Computed values

A (100)-oriented surface of orthorhombic MnGaB (Cmmm, orthorhombic) (8.4-Å-thick slab) was studied in HISS (remark: doubtful: it includes the strain energy of another functional's geometry), where its surface energy equals -0.11 J/m². A (100)-oriented surface of tetragonal Sc3Mo4 (I4/mmm, tetragonal) (6.3-Å-thick slab) was studied in r²SCAN, where its surface energy equals 2.22 J/m². A (100)-oriented surface of monoclinic Ag7In3 (C2/m, monoclinic) (14.6-Å-thick slab) was studied in WC (remark: doubtful: it includes the strain energy of another functional's geometry), where its surface energy equals 1.02 J/m². A (100)-oriented surface of orthorhombic V5Mo (Cmmm, orthorhombic) (6.3-Å-thick slab) was studied in GGA-PBEsol, where its surface energy equals 2.81 J/m².